Computed values

| Compound | Symmetry | Theory | Excess of the least direct gap over the band gap by DD-r2SCANH [eV] |
|---|---|---|---|
| TlCuThTeSe2 | Cmcm | DD-r2SCANH with spin-orbit coupling | 0.11 |
| monoclinic CeLi2Br2Cl4 | C2/m, #12 | DD-r2SCANH with spin-orbit coupling | 0.05 |